the reaction Ru(CH2CHCHCH2)(PhEt)* + O* → Ru(CH2CHCHCH)(PhEt)* + OH* on Ru(10-11), PhEt: ethylbenzene; optB88-vdW//rev-vdW-DF2 (remark: this method puts whole depositions too far uphill); reaction energy at infinite separation of the adsorbed species 0.54 eV
H₂O(ad) + O(ad) → 2 OH(ad) on (111)-oriented Mo; optB88-vdW//rev-vdW-DF2 (remark: not checked against measurements); reaction energy at infinite separation of the adsorbed species -0.51 eV